Simulation summary

[r2SCAN] monoclinic Hf3CdHg2Ga6 [C2/m]: D_calc = 11.26 g/cm³, nearest-neighbor distance averaged over all atoms = 2.906 Å, length of lattice vector a = 10.02 Å, b lattice parameter = 6.003 Å, c-axis lattice parameter = 7.204 Å, angle between the a and c axes of the conventional cell = 93.27 deg